With PBEsol, we obtain for Ba3Au2Zn2As4 [C2/m] a volume of 25 Å³ per atom.
Calculations on a neutral Sn-on-Te antisite defect (Sn_Te) in rhombohedral Sn2AgTeSe3 [R-3m] (supercell of 28 atoms) with HSE06 yield a density of states within about 0.4 eV of the Fermi level of 0.234 states/eV per atom.